Computed values

Compound, Symmetry, Case, Method, Remark, Result
N dangling bond (backed by three Ga) with added H near the interface of Al2SiO5 on GaN(0001), -, "Al2SiO5/GaN interface 2, nitrogen-polar (000-1) orientation of the GaN, 1.2 Å into the GaN", HSE06, one site in one model; a lower structure may be missing; not checked against measurements, "ΔE_rxn for passivation at E_F = (E_C + E_V)/2 of GaN (molecular H2 reservoir, negative = exothermic) -2.37 eV"
GaInO4Zn, P2/m, "pair made of Ga-site Al and an O interstitial, Ga and Zn ordered in rows, charge 0, Cs symmetry, local vibrational mode: the 2nd highest of 2, shared by the defect's O and Al", r2SCAN, may lie within the host's longitudinal optical band, mode kinetic energy fraction on the defect O 0.44; mode kinetic energy fraction on the defect Al 0.21; fraction of the mode's kinetic energy on one O atom 1.85 Å from the defect Al atom 0.07; fraction of the mode's kinetic energy on one O atom 1.83 Å from the defect Al atom 0.02
NiSi, Pnma, "Al–O complex, with Al substituting for Si and O sitting off-center in the Ni vacancy,, MnP-type, 96-site supercell, pair separation 1.85 Å, lattice-site separation 2.31 Å, no common host neighbors, O coordinated by 2 Si", RPBE on rescaled r2SCAN geometries, not checked against measurements; may include binding to the vacancy beside O, pair binding energy (positive when binding is favorable) 0.600 eV
CoSi2, Fm-3m, "fluorite structure, [100] tension at a constant hydrostatic pressure of 4 GPa, other stress components relaxed, stress and strain relative to the hydrostatic state", r2SCAN, "run without spin, though a magnetic state lies lower at the highest stress; past the first instability in r2SCAN", σ_true at 60% tensile strain 46.9 GPa; σ_true at 62.5% tensile strain 46.7 GPa; σ_true at 65% tensile strain 46.4 GPa; σ_true at 67.5% tensile strain 45.9 GPa
amorphous Ta2O5 with 4.7 OH per nm², -, "inhibitor layer of acetic acid (bound by AcOH + OH* → C2H3O2* + H2O), 1.27 nm² cell", ωB97M-V//r2SCAN+rVV10, r2SCAN+rVV10 missed its lab check on layers' densities and losses; one patch of a glass that a learned potential made; the slab has a lower form, reaction energy per added molecule from 0 to 0.8 per nm² -0.53 eV; reaction energy per added molecule from 0.8 to 1.6 per nm² -0.44 eV; reaction energy per added molecule from 1.6 to 2.4 per nm² -0.15 eV; reaction energy per added molecule from 2.4 to 3.1 per nm² -0.17 eV; reaction energy per added molecule from 3.1 to 3.9 per nm² -0.13 eV
SiH4 on NH2-functionalized α-cristobalite SiO2(101) (4.9 NH2 per nm²), -, 0.61 intact molecules per nm², r2SCAN+rVV10, "the surface is metastable, as it has a lower form", E_def(surface) 0.04 eV; ΔE_def of the adsorbate 0.01 eV; interaction energy between the distorted adsorbate and distorted surface -0.28 eV; nonlocal vdW term of the adsorption energy -0.14 eV; ΔE_ZPE on adsorption 0.04 eV; highest harmonic ν̃ of the adsorbate 2273 cm^-1
"loss of one F atom from adsorbed SiHF3 to the surface, forming SiHF2* and F*, on Si-terminated MoSi2(112) in the tetragonal phase", -, -, harmonic transition-state theory on r2SCAN+rVV10//rev-vdW-DF2, the same calculation in rev-vdW-DF2 missed its lab check on barriers, "log10(k_f/s⁻¹) at 200 °C 3.0; log10(k_f/s⁻¹) at 300 °C 4.5; log10(k_f/s⁻¹) at 400 °C 5.5; log10 of the reverse rate constant in s⁻¹ at 300 °C, per site at unit coverages -2.7; log10 of the probability of reaction per surface impingement from the gas at 300 °C -8.6"
w-Al0.75Sc0.25N:Gd with Gd at 8.33% of cation sites, -, "unstressed, disorder represented by a single Al32Sc12Gd4N48 quasirandom cell", PBEsol, not checked against measurements, unit-cell dimension a 3.291 Å; c 5.033 Å
Ge, -, "pair made of a F interstitial and a H interstitial, global-minimum configuration found for each charge state", r2SCAN, -, "V_rel (q = 0) 19.7 Å^3; slope of the defect formation energy versus biaxial strain in the (001) plane (tensile positive) for charge state 0 -115 meV/%; lowest slope of formation energy vs. tensile strain among defect orientations, uniaxial stress along [110], charge 0 -69 meV/%; dE_f/dε for uniaxial stress ∥ [110] (ε > 0 in tension, q = 0, max. over orientations) -43 meV/%"
the reaction CO* → C* + O* on Al/Sc-terminated Al3Sc(111), -, -, RPBE//rev-vdW-DF2, "no saddle, as the path falls straight to the products", "E_max(proposed path) − E(adsorbed reactant) 0.97 eV; barrier along the proposed path, relative to the gas-phase reactant 0.18 eV"
orthorhombic Pca2_1 Hf0.5Zr0.5O2 with Y and Gd on 3.12% and 3.12% of the cation sites and compensating V_O on 1.56% of the O sites, -, "unstressed, disorder represented by a single Hf15Zr15YGdO63 quasirandom cell", PBEsol, not checked against measurements, direction-averaged optical permittivity 5.25
amorphous HfO2 with 6.7×10¹⁴ OH/cm², -, "reaction O-H* + HfCp2Cl2 → O-Hf(C5H5)Cl2* + CpH (HfCp2Cl2 = dichlorobis(cyclopentadienyl)hafnium) at a full inhibitor layer of (dimethylamino)trimethylsilane (bound by SiMe3(NMe2) + H* → SiC3H9* + C2H7N; 2.5 per nm²), surface cell area 1.19 nm²", HSE06-D3(BJ)//r2SCAN+rVV10, "not checked against measurements; from a constrained structure, not a true saddle; one patch of a glass that a learned potential made", "apparent activation energy relative to the separated reactants 2.01 eV; activation barrier from the adsorbed state 2.96 eV; change in transition-state energy due to the inhibitor (inhibited − uninhibited, most favorable site on each) 2.84 eV"
β-CSi, -, N interstitial, HSE06, a lower state may be missing; this method missed its lab check on levels, "zero-phonon energy for hole capture at a centre of charge 0 1.12 eV; Franck–Condon shift for hole capture at charge 0 0.44 eV; average phonon energy for hole capture in charge state 0 116 meV; Huang–Rhys factor S (lower bound, hole capture, q = 0) 3.8; ΔE_b (classical, nonradiative hole capture, q = 0) 0.26 eV; peak photon energy emitted if hole capture by the 0 charge state is radiative 0.68 eV"
Hf substituting for one Ir atom at a depth of 0.8 Å in Si-terminated IrSi(011), -, cell edges b₀ < a₀ < c₀, rev-vdW-DF2, -, Hf height above the topmost atoms of the clean surface -0.56 Å; off-center displacement of Hf 0.39 Å; shortest d(Hf–Si) 2.65 Å; shortest d(Hf–Ir) 2.74 Å; Bader charge on Hf 1.51 e; Δr_max (host atoms) 0.49 Å
Nb on Mo's site in free-standing monolayer MoSSe (Janus 2H), -, -, r2SCAN+rVV10, -, favored charge state with the Fermi energy at the gap centre -1 e
α-Al2O3, -, "pair made of O-site N and a H interstitial, charge -1, spin 1/2, about C1 symmetry, nucleus: O with 4 Al at 1.87 to 1.98 Å and 1 H at 2.04 Å, 2.04 Å from the atom with the most spin, mean of 2 alike", PBEsol on HSE06 geometries, this charge is never the stable one, ¹⁷O Fermi contact term -37.1 MHz; A_dip(¹⁷O) (A∥ = A_iso + 2A_dip) -9.18 MHz; ¹⁷O quadrupole coupling constant 2.12 MHz; Voronoi spin population of the atom 0.053 electrons
gas-phase reaction Nb(NtBu)(NMe2)3 → Nb(NtBu)H(NMe2)2 + MeN=CH2, -, -, r2SCAN-D4//PBE0-D3(BJ), not checked against measurements; the saddle lies below the separated products, "ΔH‡ (298 K), one step 176.5 kJ/mol"
CHCHCHCHCCC(ads) on Mo(110), -, -, rev-vdW-DF2, -, total net Bader charge summed over the adsorbate atoms -2.48 e; work function shift on adsorption at 1 adsorbate per 1.12 nm² -0.45 eV; highest unscaled harmonic adsorbate frequency ω_max 3056 cm^-1
NaSn5, P-42_1m, relaxed using the r2SCAN functional, LAK + Boltzmann transport with a constant relaxation time, "the same calculation in r2SCAN missed its lab check on Hall coefficients for a constant mean free path; so anisotropic that a polycrystal's value can lie far from the mean; numerically unsure, as it hardly conducts in one direction", "ordinary low-field Hall coefficient R_H for B ∥ a at 295 K (negative for electrons) -5.68 ×10⁻¹⁰ m³/C; ordinary weak-field Hall coefficient at 295 K with the field along the c axis (negative for electron-like carriers) -0.556 ×10⁻¹⁰ m³/C; ordinary R_H at 295 K (low-field limit, directional average, negative if electron-like) -3.97 ×10⁻¹⁰ m³/C"
hydrogenated amorphous SiCN with 39 atomic percent hydrogen (simulated as Si36N22C28H54), -, "reaction Si-H + H2 → Si-H + H2 of one molecule with one Si-H bond, for one reaction site picked to give a low-energy product, where H bonded to 1 Si is displaced from Si bonded to 1 H and 3 N, breaking a 1.46 Å bond", r2SCAN on r2SCAN+rVV10 geometries, "the same calculation in r2SCAN+rVV10 missed its lab check on reaction energies; the glass is a bond-switching model; an exchange, so it measures only a rearrangement of the glass", "reaction energy ΔE (from the isolated molecule and bare glass, byproduct released as gas, negative if favorable) -0.39 eV"
reaction NiO(Cp)* → Ni(Cp)* + O* on Ni(111), -, -, harmonic transition-state theory on r2SCAN+rVV10//rev-vdW-DF2, the same calculation in rev-vdW-DF2 missed its lab check on barriers, "log10(k_f/s⁻¹) at 200 °C 10.5; log10(k_f/s⁻¹) at 300 °C 11.1; log10(k_f/s⁻¹) at 400 °C 11.4; log10 of the reverse rate constant in s⁻¹ at 300 °C, per site at unit coverages 10.3"
Si3Ti5, P6_3/mcm, "Ti-site Pt, energetically preferred inequivalent site, rich-limit μ set by the bulk elements or by vacancies forming spontaneously, secondary compounds excluded", r2SCAN, not checked against measurements; a lower electronic state may exist, heat of solution of bulk platinum at the Ti-rich limit 0.42 eV; heat of solution of bulk platinum at the Si-rich limit -0.89 eV
Al4Ca, I4/mmm, -, PBEsol, not checked against measurements, Sharvin conductance per unit area through the (001) plane 0.310 ×10¹⁵ S/m²; Sharvin conductance per unit area through the (100) plane 0.486 ×10¹⁵ S/m²; Sharvin conductance per unit area through the (110) plane 0.490 ×10¹⁵ S/m²; Sharvin conductance per unit area through the (101) plane 0.466 ×10¹⁵ S/m²; Sharvin conductance per unit area through the (111) plane 0.481 ×10¹⁵ S/m²; orientation-averaged ballistic conductance per unit area 0.436 ×10¹⁵ S/m²
FeSi2, P4/mmm, "random substitution of silicon by iron, 9% of Si sites or 6.2 defects per 100 total sites, initial magnetic moments parallel", PBEsol, -, density 5.34 g/cm³; volume dilatation referred to a perfect lattice of as many sites (uncertain by no less than 0.5 percentage points) -0.5 %